orthorhombic Sn4Co (Ccce, No. 68), (1 1 0) surface plane, 10.9 Å slab by HSEsol -> mean density of states in a window of roughly ±0.2 eV centred on E_F 0.314 states/eV per atom
CaRh2GeP (I4mm) by hybrid DFT (HSE06) -> calculated VBM–CBM gap 0.00 eV